DFT results

Y₃PtAuAgIn₃ (space group No. 143), neutral native Pt interstitial, calculated in a cell of 27 atoms by DFT-r2SCAN => maximum change in position of a host atom 0.498 Å
VPt14Ni (space group P4/mmm), neutral H interstitial, 32-atom cell by DFT-r2SCAN => maximum change in position of a host atom 0.053 Å
TaMnNi₁₄ intermetallic (space group No. 123), neutral N interstitial, calculated in a cell of 32 atoms by DFT-PBEsol => maximum change in position of a host atom 0.170 Å
Ba₂WInO₆ (barium tungsten indium oxide) (space group No. 225), neutral H interstitial, calculated in a cell of 30 atoms by DFT-r2SCAN => maximum change in position of a host atom 0.257 Å
Ca₆InO₈ (calcium indium oxide) (space group No. 225), neutral B interstitial, calculated in a cell of 30 atoms by DFT-r2SCAN => maximum change in position of a host atom 0.855 Å
La2Pt4Al3Si (space group P-4m2), neutral Pt interstitial, 30-atom cell by DFT-r2SCAN => maximum change in position of a host atom 0.454 Å
HfTi₆Sn₄ intermetallic (space group No. 166), neutral antisite Ti on the Hf sublattice, calculated in a cell of 44 atoms by DFT-r2SCAN => maximum change in position of a host atom 0.081 Å
Si₉C (space group No. 82), neutral H interstitial, calculated in a cell of 30 atoms by DFT-r2SCAN => maximum change in position of a host atom 0.378 Å
Ta₂Nb₃C₂N₃ (space group No. 156), neutral native C interstitial, calculated in a cell of 40 atoms by DFT-r2SCAN => maximum change in position of a host atom 0.088 Å
Ti₄ZnN₂ (titanium zinc nitride) (space group No. 63), neutral Ti vacancy defect (14-fold site), calculated in a cell of 42 atoms by DFT-r2SCAN => maximum change in position of a host atom 0.267 Å
Lu₂GeSiO₇ (space group No. 8), neutral H interstitial, calculated in a cell of 33 atoms by DFT-HSE06 => maximum change in position of a host atom 0.458 Å
Hf3Ru4Fe (space group P4/mmm), neutral Hf-on-Fe antisite, 32-atom cell by DFT-PBEsol => maximum change in position of a host atom 0.098 Å